Calculated properties

HCOOH(ads) on Si₀.₅Ge₀.₅(100)-(2×1)-H, with two H per dimer, one on each atom, adsorbed without dissociation, 0.82/nm² by r2SCAN+rVV10 (remark: one random arrangement of the alloy; at best metastable, as a reacted form is lower in r2SCAN+rVV10) => surface deformation energy 0.01 eV, E_def(adsorbate) 0.01 eV, interaction energy (E_int) of the distorted fragments, adsorbate and surface -0.35 eV, E_ads,nl (nonlocal dispersion part of the adsorption energy) -0.17 eV, ΔE_ZPE on adsorption 0.02 eV, ω_max of the adsorbate (harmonic) 3509 cm⁻¹
intermetallic BaPd₅ [P6/mmm], r2SCAN-relaxed structure by HSE06 + Boltzmann transport with a constant mean free path (remark: the same calculation in r2SCAN missed its lab check; a component's sign depends on the scattering that is assumed) => weak-field ordinary Hall coefficient at 295 K with the magnetic field along the a axis 0.714 ×10⁻¹⁰ m³/C, ordinary weak-field Hall coefficient at 295 K with the field along the c axis (negative for electron-like carriers) 3.62 ×10⁻¹⁰ m³/C, low-field ordinary Hall constant at 295 K, averaged over field directions (positive if hole-like) 1.68 ×10⁻¹⁰ m³/C
porous OSG low-k dielectric (SiCOH) with Si:CH3 = 3:2 (represented by Si₂₇C₁₈O₄₅H₅₄), one Cl2 molecule, at one supercell's bottleneck, with a closest Cl–H contact of 3.04 Å and its centre 2.9 Å from the nearest atom of the empty host by transition-state theory on r2SCAN+rVV10 (remark: not checked against measurements; the glass is a bond-switching model; for the intact gas, which may also react with the glass; what the saddle joins is unconfirmed; one of the path's saddles is unconfirmed, so the barrier may be too low; the top is approximate, as no saddle converged; uncertain by an order of magnitude or more; a real film may be far more permeable) => log10 permeability coefficient (mol m⁻¹ s⁻¹ Pa⁻¹) for that cell at 200 °C, dilute gas -11.5, log10 permeability coefficient (mol m⁻¹ s⁻¹ Pa⁻¹) for that cell at 400 °C, dilute gas -12.1
fluorinated rutile TiO₂(110) (5.2 terminal F/nm², 5.2 bridging F/nm²), etch step *TiF + *O + HF(g) + HF(g) → *TiF-F + *O-H + HF(g) (HF splitting its H-F bond over TiF and O, with a second HF as the proton's relay), periodic surface cell, 1.15 nm² in area by HSE06-D3(BJ)//r2SCAN+rVV10 (remark: not checked against measurements; sensitive to the slab's thickness; the surface is metastable, as it has a lower form) => intrinsic barrier from the adsorbed state 1.54 eV, transition state energy with respect to the separated reactants 0.94 eV, energy barrier of the back reaction from the adsorbed products 0.38 eV
amorphous InGaZnO4 of low density (4.75 g/cm³), Ga atom (bonded to 4 O at 1.79 to 1.94 Å), defect-free, quenched sample 5 by LAK on r2SCAN geometries (remark: such values missed their lab check; a learned potential made the glass; the sign means little, as η is near 1) => nuclear quadrupole coupling constant C_Q of ⁷¹Ga 22.6 MHz
gaseous SF5Cl⁻, doublet, anion of: chloropentafluorosulfur by ωB97X-D3(BJ) => largest F–S–F bond angle 174 °
the gas-phase dissociation ZrCl(OH)⁻ → Zr(OH) + Cl⁻ by ωB97M-V//ωB97X-D3(BJ) (remark: not checked against measurements) => dissociation energy at 0 K 2.62 eV
Rh(111) (clean surface), O atom (in CO; bonded to C) of the adsorbed product of the step CoCp(CO)2 → Co(C5H5)(CO)* + CO*, at a coverage of 1.01/nm² by PBEsol ΔSCF on r2SCAN+rVV10 geometries (remark: not checked against measurements; the product may have lower forms) => core-level O 1s binding-energy shift (relative to O bonded to C in gaseous CoCp(CO)2, after adding the adsorbate-free surface's work function) -3.29 eV
TiSi(210) surface step from NH₃* + I* to NH₂* + HI* (reaction on the Si-terminated slab, bulk cell b < c < a) by harmonic transition-state theory on rev-vdW-DF2 (remark: this method missed its lab check on barriers; a lower minimum lies just before the saddle) => log10 k_fwd (s⁻¹ per site, unit coverages) at 200 °C -3.6, log10 k_fwd (s⁻¹ per site, unit coverages) at 300 °C -0.7, log10 k_fwd (s⁻¹ per site, unit coverages) at 400 °C 1.3
N interstitial in a stack of amorphous HfO₂ between two TiN(111) electrodes with 5.2 more O per nm², d = 1.6 Å from the electrode's outermost plane, interface 1, 8.6×10¹³ cm^-2 by LAK (remark: one site in one model; the defect moves or rebonds away from this site; includes a wider rearrangement of the stack; not checked against measurements) => defect formation energy, EF set by the metal electrode, μ from the total energy of the N₂ molecule -3.91 eV
SiO₂(101) (α-cristobalite, single SiOH: 4.9 nm⁻²), C atom (in C4H12NO3Si; bonded to 2 H, O and N) of the adsorbed product of the step O-SiMe2(NMe2)* + O3 → O-SiMe2(NMeCH2-OOOH)* (earlier: SiMe2(NMe2)2 binds at O-H and loses NMe2 as HNMe2), at a coverage of 0.61/nm² by HSE06 ΔSCF on r2SCAN+rVV10 geometries (remark: not checked against measurements; the product may have lower forms) => carbon 1s core-level shift (CLS) vs. the C atom with 3 H and one N as nearest neighbours in the free SiMe2(NMe2)2 molecule 2.42 eV
antiparallel bilayer of CdI2-type ZnCl2 on H-MoTe2 in AbA BaC stacking, stacking written from the bottom layer up, anion sites capitalized, lattice mismatch fully accommodated by strain by DFT-LDA (remark: not checked against measurements) => interlayer distance between facing atomic planes 3.273 Å, potential step (top vacuum minus bottom vacuum) 144.3 mV, ω_shear (rigid layers) 16.3 cm⁻¹, layer-breathing phonon frequency with the layers treated as rigid 30.3 cm⁻¹
subsurface interstitial H under the Ir(100) surface, 1.7 H atoms/nm², most stable site up to 2.15 Å deep by r2SCAN+rVV10 on rescaled rev-vdW-DF2 geometries (remark: the same calculation in rev-vdW-DF2 missed its lab check on pure metals; the real surface reconstructs, unlike this one) => H solution energy relative to half a gas-phase H₂ molecule (negative if exothermic) 1.08 eV
gaseous In(MeCp)Me, name: methyl(methylcyclopentadienyl)indium by r2SCAN-D4//ωB97X-D3(BJ) (remark: not checked against measurements) => vertical ionization energy 6.46 eV, IP_ad 5.88 eV, vertical electron affinity 0.87 eV, EA (adiabatic, to the rearranged anion) 1.63 eV, VDE (rearranged anion) 2.25 eV
cluster of 6 Ir atoms on the bare AlN(101̄0) surface, lowest-energy isomer identified, without surface reaction by HSE06+D3(BJ)//r2SCAN+rVV10 (remark: the same calculation in r2SCAN+rVV10 missed its lab check; a larger cell may hold a lower, longer shape; the flat form isn't level) => −E_form per atom of the adsorbed cluster, relative to isolated adatoms (positive = stable) 1.55 eV, average binding energy per atom of the supported cluster, free-atom reference (positive = bound) 5.29 eV, energy to split into supported clusters of 4 and 2 atoms 2.09 eV
beta-silicon nitride [P6₃/m], point defect Al_Si, charge state -1, free-carrier scattering neglected, directionally averaged by r2SCAN + T-matrix and Boltzmann transport (remark: this method missed its lab check on dopants that give free carriers; the defect's scattering is probably a little low; this method makes the pure crystal's conductivity far too high; a defect's relative effect may be much too large) => defect concentration nd that lowers κL by 10% at 300 K 3.9e+19 cm⁻³, defect concentration nd that lowers κL by 50% at 300 K 6.8e+20 cm⁻³